Crystal  Space group  Case  Functional  Remark  Result
amorphous Ga2O3 (a-Ga2O3)  -  O atom (neighbours Ga at 1.77 Å (which has 4 O), Ga at 1.83 Å (4 O), Ga at 2.19 Å (6 O); 3.29 Å from the defect) at an O vacancy holding one H (charge +1; as H on metal; the missing O was bonded to 3 Ga; nearest metals Ga at 1.7 Å, Ga at 1.9 Å, Ga at 2.8 Å, Ga at 2.9 Å and Ga at 3.2 Å)  HSE06 on r2SCAN geometries  such values missed their lab check; a learned potential made the glass  ¹⁷O QCC (C_Q) 5.52 MHz; quadrupolar asymmetry parameter ηQ 0.79
C substituting for Si close to the interface between SiO2 and 4H-SiC(1-100)  -  0.3 Å into the 4H-SiC from interface 2, at a site bonded to 3 C + 1 O, Fermi level at the VBM of 4H-SiC, against graphite and Si  HISS  one site in one model; includes a wider rearrangement of the stack; not checked against measurements  formation energy for a defect charge of +2 3.83 eV
ordered Hf0.5Zr0.5O2  Pc, No. 7  Cr atom occupying a Hf lattice site, polar orthorhombic phase, Hf and Zr in alternate (001) planes, charge -1, spin 3/2, about C1 symmetry, nucleus: Cr with 6 O at 1.94 to 2.21 Å, part of the defect and with the most spin  DD-PBE0 on HSE06 geometries  transition-metal guests' couplings missed their lab check; the orbital term is left out, and may be large  ⁵³Cr isotropic hyperfine parameter a 30.8 MHz; b(⁵³Cr) (hyperfine convention A∥ = a_iso + 2b) 1.62 MHz
initially bare Co(0001), after adsorbing 4.8 Cl per nm²  -  removal of one surface atom as Co(g), 0.63 nm² cell  rev-vdW-DF2//r2SCAN+rVV10  not checked against measurements; an upper bound  E_removal (easiest site found, any ligands from the surface) 6.18 eV
Hf(CpH)Cl adsorbed on Hf/N-terminated HfN(100)  -  -  r2SCAN+rVV10//rev-vdW-DF2  the same calculation in rev-vdW-DF2 missed its lab check  ΔEf [Hf(s), CH4(g), HCl(g), H2(g) reference] 2.58 eV
4H-SiC  P63mc  P on Si's site next to a vacancy of Si, on the hexagonal site of Si and the quasi-cubic site of Si, net spin 2 μB at charge -1 and 1 μB at charge -2  r²SCAN  the carrier moves to other atoms on the way, and a lower barrier may exist; such barriers missed their lab check, and real ones can be far lower  height of the crossing point above the initial-state minimum in the configuration coordinate diagram, electron capture at q = -1 0.26 eV; Marcus barrier for electron capture in charge state -1 0.12 eV
AlAs (aluminum arsenide)  -  defect pair of an As vacancy defect and a C atom occupying an As lattice site, charge +2, Cs symmetry, local vibrational mode: the highest of 8, mainly a stretch of Al-C  r²SCAN  the structure may be metastable in r2SCAN  KE(defect C)/KE(mode) 0.80; normalized kinetic energy distribution (KED) weight in the mode for a neighboring Al atom 1.95 Å away from the defect's C 0.16; angle of the mode eigenvector to a ⟨111⟩ axis at the defect's carbon atom 27 °
bixbyite indium oxide  Ia-3, No. 206  Ni atom occupying an In lattice site, indium site with S6 site symmetry, charge -1, 2 unpaired electrons  HSE  -  on-site force constant of Ni along the softest direction 7.6 eV/Å²; on-site force constant of Ni along the intermediate principal axis 10.0 eV/Å²; Ni self-force constant along the stiffest principal axis 10.0 eV/Å²
hexagonal lanthanum oxide  P-3m1, No. 164  defect pair of a Si atom occupying a La lattice site and a N atom occupying an O lattice site, defect charge +2, O site with CN = 4, host d(O–La) = 2.37–2.45 Å  r²SCAN  such values missed their lab check, which had only other elements  initial-state chemical shift of the lanthanum 3d binding energy for one atom 4.2 Å from the centre of the defect, referenced to the perfect lattice 0.34 eV; initial-state chemical shift of the lanthanum 3d binding energy for one atom 4.8 Å from the centre of the defect, referenced to the perfect lattice 0.33 eV; initial-state chemical shift of the lanthanum 3d binding energy for one atom 5.0 Å from the centre of the defect, referenced to the perfect lattice 0.34 eV
aqueous-phase Si–O bond cleavage of Si(NH2)2(OH)–OSiH3 (silicon oxynitride cluster) by HF2⁻ in the presence of NH4⁺  -  1 M pre-complexed etchant, +3 explicit H2O, associative route  PBE0-D3(BJ)/SMD//B3LYP-D4  this method missed its lab check  ΔG of the reactant complex vs. separated reactants (25 °C) 1.4 kJ mol⁻¹; ΔG‡(TS1) vs. separated reactants (Si–F formation, 25 °C) 30.8 kJ mol⁻¹; Gibbs free energy at 25 °C of adduct intermediate Int1 referenced to the infinitely separated reactants -28.7 kJ mol⁻¹; Gibbs free energy of the second transition state (H transfer) relative to the separated reactants at 25 °C 2.1 kJ mol⁻¹; relative free energy at 25 °C of the adduct formed as the second intermediate, with the sum of the isolated reactants set to zero -30.3 kJ mol⁻¹; ΔG(TS3, Si–F formation) vs. separated reactants at 25 °C -5.0 kJ mol⁻¹
reaction of 2 Zr(N(CH3)2)4 with 3 Al(CH3)3, both gaseous, to give solid Zr2Al3 plus 8 CH3NCH2, 4 H2 and 9 CH3 in the gas phase  -  -  optB88-vdW//rev-vdW-DF2  this method missed its lab check, putting depositions too far uphill  ΔE_elec of reaction 26.96 eV; ΔG at 200 °C with each gas at 1 bar 14.61 eV; ΔG at 300 °C with each gas at 1 bar 12.47 eV; ΔG at 400 °C with each gas at 1 bar 10.33 eV
corundum (alumina)  -  defect pair of H at an interstitial site and a Zn atom occupying an Al lattice site, total magnetic moment 1 μB for q = -1 and 0 μB for q = -2  r²SCAN  one charge is never the lowest (negative U); the pair isn't bound at some charges  ΔQ (-1/-2) 2.55 amu^½ Å; maximum atomic displacement between charge states -1 and -2 0.27 angstrom
F_O in amorphous In-Ga-Zn-O (In:Ga:Zn = 2:3:1)  -  parent site O, CN = 3: Ga (1.87 Å), In (2.12 Å), In (2.14 Å)  r²SCAN  a learned potential made the glass; not checked against measurements; one site in one model  Fermi level, counted upwards from the conduction band minimum, at which the ion takes two electrons and parts into a neutral O vacancy and a distant ion (charge +1) 0.47 eV
the reaction Si3H8* → SiH3SiH2* + SiH3* on Ni/Si-terminated NiSi(111) precovered with 0.6 iPr-dad per nm²  -  1.54 nm² cell, iPr-dad: 1,4-diisopropyl-1,4-diazabutadiene  optB88-vdW//rev-vdW-DF2  the same calculation in rev-vdW-DF2 missed its lab check on clean surfaces' barriers; a lower path, on which other bonds change too, may exist; the clean surface's value is doubtful; the clean surface's cell may differ in width  transition-state energy relative to that on the clean surface, both referenced to the gas phase -0.13 eV
saddle point for N migration into the Si-terminated (10-12) surface of NbSi2  -  the weakest-bound atom of a 9.8 N atoms/nm² adlayer (10 per cell), others kept on the surface, between its most stable site within 2.15 Å below the surface and that 2.15–4.3 Å deep  rev-vdW-DF2  the layer reconstructs the surface, and other reconstructions may be lower  Δz of N from the topmost clean-surface atoms (positive outward) -1.62 angstrom; minimum N–Si interatomic distance 1.75 angstrom; minimum N–Nb interatomic distance 2.07 angstrom; r(N···N) to the closest other N in the layer 2.64 angstrom; N Bader charge -1.93 e
clean Ru(0001)  -  ordered monolayer of the thiol C18H38S (R-SH → RS* + ½ H2, R = octadecyl), coverage 5.29 molecules nm⁻², 1 per surface cell  rev-vdW-DF2  this kind of calculation missed its lab check; such changes were mostly too negative  work function change upon coating -2.49 eV
reaction C2H2* + O* → CHC* + OH* on the Ir(100) surface  -  -  harmonic transition-state theory on RPBE//rev-vdW-DF2  -  log10 of the site-normalized forward rate constant in s⁻¹ at unit coverages, 200 °C -0.7; log10 of the site-normalized forward rate constant in s⁻¹ at unit coverages, 300 °C 1.7; log10 of the site-normalized forward rate constant in s⁻¹ at unit coverages, 400 °C 3.4; log10 kb (s⁻¹ per site, unit coverages) at 300 °C 3.1
hydroxylated α-cristobalite SiO2(101) (single silanols, 4.9 OH/nm²)  -  O atom (in C5H5O3Ru; bonded to O and C; one of 2 alike) of the adsorbed product of the step O-Ru(C5H5)* + O3 → O-Ru(C5H5O3)* (earlier: RuCp2 binds at O-H and loses Cp as CpH), θ = 0.61 nm⁻²  r2SCAN+rVV10  the product may have lower forms  O-O bond distance 1.44 angstrom; length of the O–C bond 1.44 angstrom; Δz above the uppermost heavy atom of the adsorbate-free surface 2.2 angstrom
Ge(110) surface with all other surface sites capped by H  -  reaction PCl3(g) → PCl2* + Cl* (dissociative adsorption) at two bonded surface atoms (bare Ge and bare Ge), slab model with a 1.36 nm² lateral cell  transition-state theory on r2SCAN+rVV10  this method missed its lab check on barriers; a lower path may exist  log10 of the rate in s⁻¹ per unoccupied site for gas-phase reactant at 1 Torr crossing the barrier at 300 °C 2.1; log10 of the rate in s⁻¹ per unoccupied site for gas-phase reactant at 1 Torr crossing the barrier at 400 °C 2.0; log10 of the rate in s⁻¹ per unoccupied site for gas-phase reactant at 1 Torr crossing the barrier at 500 °C 1.9; log10 of the rate coefficient in s⁻¹ for crossing the barrier out of the adsorbed state at 300 °C 9.3; log10 of the rate coefficient in s⁻¹ for crossing the barrier out of the adsorbed state at 400 °C 9.8; log10 of the rate coefficient in s⁻¹ for crossing the barrier out of the adsorbed state at 500 °C 10.2
elementary step Al(CH3CH(CH2)CH3)(CH3)* → Al(CH3)* + CH3CH(CH2)CH3* on Al-terminated D0_23 ZrAl3(110)  -  -  rev-vdW-DF2  this method puts whole depositions too far uphill  energy of reaction with all species adsorbed separately -0.14 eV
Nb4/MoS2 monolayer, freestanding, with 1 in 16 top S atoms vacant  -  adsorbed without reacting with the surface  r2SCAN+rVV10  this method missed its lab check; rests on an intact structure that is metastable against reacting with the surface; the flat form isn't level  heaped or upright minus flat-lying energy difference 0.75 eV
clean InSb (110)  -  reaction SiH4(g) → SiH3* + H* (dissociative adsorption; SiH3 goes to the Sb atom and H to the In atom) at two bonded surface atoms (bare In and bare Sb), slab model with a 1.80 nm² lateral cell  HSE06-D3(BJ)//r2SCAN+rVV10  r2SCAN+rVV10 missed its lab check on barriers  activation energy from the adsorbed state 1.31 eV; apparent barrier referenced to separated reactants 0.90 eV; reverse activation energy 0.33 eV; effective energy barrier (largest climb from any state to any later state on the path) 1.31 eV
gaseous TaCl4(hfac)  -  name: tetrachloro(hexafluoroacetylacetonato)tantalum  ωB97X-D3(BJ)  -  shortest central atom–ligand distance d(Ta–Cl) 2.268 angstrom; longest center-to-ligand Ta–Cl distance 2.319 angstrom; center–ligand internuclear distance R(Ta–O) 2.105 angstrom; minimum bond angle θ(Cl–Ta–Cl) 95 °; largest ∠Cl–Ta–Cl 164 °; smallest angle subtended at tantalum by its chlorine and oxygen neighbours 84 °
interstitial H near the interface of Al2O3 on cation-terminated In0.5Ga0.5As(001)  -  0.4 Å into the amorphous Al2O3 from interface 1, the upper cation-terminated (001) face of In0.5Ga0.5As against Al2O3, bonded to 1 O at charge +1, bonded to 1 In at charge -1  HSE  one site in one model; one charge is only metastable; the H stays a proton, with its electrons on the stack's own atoms; a charge may be bound only by the small cell; this method missed its lab check; includes rebonding  vertical charge transition level above the In0.5Ga0.5As VBM (charge 0 → +1) 1.06 eV; structural relaxation energy after vertical charging, q = 0 to q = +1 0.44 eV; ΔQ (+1/0) 12.8 amu^½ Å
m-zirconia  -  defect pair of a Nb atom occupying a Zr lattice site and a Cl atom occupying an O lattice site, charge +1, spin 1/2, on the O site with 3 Zr at a mean 2.09 Å, about C1 symmetry, nucleus: Cl with 1 Nb at 2.37 Å, 2 Zr at 2.45 to 2.62 Å and 3 O at 2.63 to 2.70 Å, part of the defect, 2.37 Å from the atom with the most spin  DD-PBE0 on HSE06 geometries  the isotropic part lacks core polarization  ³⁵Cl isotropic hyperfine coupling constant -5.12 MHz; b(³⁵Cl) (with A∥ = a + 2b) 1.73 MHz
substitutional N on the O site in amorphous In-Zn-O (In:Zn = 2:1)  -  charge +1, as N bonded to an O, with O bonded to In at 2.21 Å, In at 2.26 Å, and N bonded to Zn at 2.01 Å, In at 2.21 Å, In at 2.31 Å  r²SCAN  a learned potential made the glass  r(O–N) 1.526 angstrom; largest harmonic vibrational wavenumber with only the defect atoms free to move 713 1/cm; Bader charge of that O -0.89 e; Bader charge of that N -0.84 e
silver (111) surface, bare before adsorption, with 3.5 × 10¹⁴ Br atoms/cm² adsorbed  -  reaction HBr(g) → Br(surface) + 1/2 H2(g), periodic surface cell, 0.86 nm² in area  RPBE//r2SCAN+rVV10  r2SCAN+rVV10 missed its lab check  mean differential reaction energy over the range from zero to this coverage -0.69 eV
vacancy-compensated In-doped Pca2₁ ZrO2, In on 6.25% of cation sites and vacancies on 1.56% of O sites  -  (111) thin film, in-plane biaxial strain +2%, one Zr30In2O63 quasirandom supercell, homogeneous ferroelectric switching with the path passing through the tetragonal polymorph  DFT-LDA  not checked against measurements  reaction energy of polarization switching, E_final − E_initial, without dopant rearrangement -3.6 meV per formula unit; switched charge density along c divided by two (Ps) 47.3 μC/cm2
inward hopping of H at the Mo (100) facet  -  1.3 × 10¹⁴ H atoms/cm², from the preferred adsorption site to the preferred site up to 2.15 Å below the surface, tunneling not included  r2SCAN+rVV10 + harmonic transition-state theory on rescaled rev-vdW-DF2 geometries and vibrations  the same calculation in rev-vdW-DF2 missed its lab check; rough, as the saddle is mainly a motion of other atoms  log₁₀(k/s⁻¹) at 200 °C -2.4; log₁₀(k/s⁻¹) at 300 °C 0.3; log₁₀(k/s⁻¹) at 400 °C 2.2
In-Ga-O in the amorphous phase (In:Ga at. ratio 2:1)  -  O atom (bonded to 4 In; 2.93 Å from the defect) at interstitial H (charge +1; as a hydroxyl; nearest metals In at 2.5 Å, In at 2.6 Å, Ga at 2.6 Å, In at 3.0 Å and In at 3.3 Å)  r²SCAN  such values missed their lab check; a learned potential made the glass; the sign means little, as η is near 1  ¹⁷O QCC (C_Q) 2.07 MHz; quadrupolar asymmetry parameter ηQ 0.99
reaction MoF6(g) + 3/2 N2H4(g) → MoN(s) + N2(g) + 6 HF(g)  -  -  RPBE//rev-vdW-DF2  this method missed its lab check, putting depositions too far uphill  ΔE_elec of reaction 0.09 eV; ΔG at 200 °C with each gas at 1 bar -3.19 eV; ΔG at 300 °C with each gas at 1 bar -3.80 eV; ΔG at 400 °C with each gas at 1 bar -4.41 eV
intermediate in the aqueous cleavage of the Ge-O bond of Ge(GeH3)2(OH)-OGeH3 (a cluster model of germanium's native oxide) by HCl  -  3 further explicit waters, etchant at 1 mol/L, its parts already together, associative path; at this point: adduct  ωB97M-V/SMD//B3LYP-D4  -  Wiberg bond index (WBI) for the Ge-O bond to the departing group 0.40; IAO charge on the central Ge atom 0.79 e; IAO atomic charge on the departing O atom -0.79 e; Wiberg bond order (WBO) of the new germanium–chlorine bond 0.41